{"formula": "CuF3", "case": "sheet", "xc": "rMS-RPBEl", "ionization energy [eV]": 9.5}
{"formula": "Pb3Sn2SeTe4", "sg": "I4/mmm", "case": "(110) slab, film 6.3 angstroms in thickness", "xc": "r²SCAN+rVV10", "ionization energy [eV]": 4.2}
{"formula": "LiBeN", "sg": "P21/c", "case": "(001) surface, 11.8 Å film", "xc": "r²SCAN+D3(BJ)-ATM", "ionization energy [eV]": 5.1}
{"formula": "InSbO3", "sg": "R-3", "case": "sheet, 1 layer", "xc": "rev-vdW-DF2", "ionization energy [eV]": 5.7}
{"formula": "InGaN2", "case": "(100) film, ~8 Å thick ({11-20} of the parent hexagonal lattice), outermost In replaced by Y", "xc": "HISS", "ionization energy [eV]": 4.7}
{"formula": "IrBiS", "sg": "Pca21", "case": "(100) surface, 9.2 Å film", "xc": "HSE06", "ionization energy [eV]": 4.8}
{"formula": "Y2ScN3", "sg": "P-3m1", "case": "(11-20) slab, film 10.0 angstroms in thickness", "xc": "LDA", "ionization energy [eV]": 3.4}
{"formula": "BaCdBiF", "case": "(100) film, about 9 Å thick (on the ordered crystal's own axes), with P for the outermost Bi", "xc": "PBEsol", "ionization energy [eV]": 2.5}
{"formula": "CuZnGaSe3", "sg": "Cm", "case": "(010) slab, film 7.9 angstroms in thickness", "xc": "LDA", "ionization energy [eV]": 5.4}
{"formula": "CoPt2O6", "sg": "P-31m", "case": "(10-11) surface, 12.0 Å film", "xc": "HSE06", "ionization energy [eV]": 5.9}
{"formula": "ZrPtSe4", "sg": "C2/m", "case": "sheet, 1-layer slab", "xc": "HSE06+D3", "ionization energy [eV]": 5.7}
{"formula": "CsI2Br", "sg": "Pnma", "case": "(001) slab, film 14.5 angstroms in thickness", "xc": "PBEsol+D3(BJ)", "ionization energy [eV]": 5.9}